Simulation summary

Calculations on Nb4RhCu in Cmmm with PET-MAD-S 1.6 (machine-learned potential) yield a VRH shear modulus G of 50.41 GPa, a Hill-averaged Young's modulus of 138.2 GPa, a Voigt-Reuss-Hill Poisson ratio ν$_{VRH}$ of 0.371, an aggregate compressional wave velocity V$_{P}$ of 5.212 km s⁻¹, a transverse acoustic velocity v$_{T}$ in polycrystalline form of 2.362 km s⁻¹ and a Debye temperature Θ$_{D}$ from the average sound velocity of 311.6 K.